DFT results

| crystal | case | functional | remark | energy of O in the interstitial position above its ground-state configuration there [eV] |
|---|---|---|---|---|
| O diffusion along the Cu(111)/Ru(0001) coincidence interface | 13:12 surface unit cells, twist angle 16.1°, in-plane strain in Ru of -2.7% and -2.7% | DFT (r2SCAN) | this method missed its lab check; an idealized interface | 0.00 |